Calculations on S₂Se₄Ti₃ in P3m1 (under biaxial strain of +1% in the (0001) plane) with DFT (LDA) yield a DOS near EF (about ±0.2 eV) of 0.322 states/eV per atom, an energy difference ΔE with respect to the unstrained lattice of 1.780 meV/atom and an average in-plane stress (tensile positive) of 1.548 GPa.
Calculations on Al₃Pt₂ in P3̄m1 with DFT-r2SCAN yield a calculated Eg of 0.00 eV.
Calculations on Ag₂GaInTe₄ in I4̄ (under an applied pressure of 4 GPa) with DFT-r2SCAN yield a lowest zone-center optical phonon frequency (negative if imaginary) of 14.92 cm^-1.
With DFT-PBEsol, we obtain for AsSbSiZn in I2₁2₁2₁ a direction-averaged hole mass mh (harmonic mean) of 0.092 m0, a GH of 36.66 GPa, a Young's modulus (Voigt–Reuss–Hill average) of 92.38 GPa, a highest Γ-point phonon frequency of the simulation cell of 360.2 cm^-1, a ΔH_mix relative to ZnSiAs₂ (I4̄2d) and ZnSiSb₂ (I4̄2d) of 31.37 meV/atom and an isotropic Poisson ratio (VRH) of 0.260.